Simulation summary

| compound | symmetry | method | result |
|---|---|---|---|
| Zr3Ir3BeP2 | P-62m | DFT-r2SCAN | ΔHf -1.21 eV/atom |
| lanthanum polonide | Fm-3m | DFT-r2SCAN | phonon-limited resistivity at 300 K along the most conductive direction (r2SCAN) 42.25 micro-ohm cm; resistivity anisotropy ρ_max/ρ_min (r2SCAN) 1; Ziman resistivity ρe-ph at T = 77 K 9.81 micro-ohm cm; phonon-limited (1/ρ)(dρ/dT) at T = 300 K from r2SCAN 0.34 % per K; r2SCAN Drude scattering time τ at 300 K 5.4 fs; Drude plasma frequency calculated with r2SCAN 4.63 eV |
| Sr2Hg2U3O12 | P-3m1 | DFT-r2SCAN | net magnetic moment μ 0.00 μB per atom |
| zirconium trihydride | Fm-3m | DFT-r2SCAN | net magnetic moment μ 0.00 μB per atom |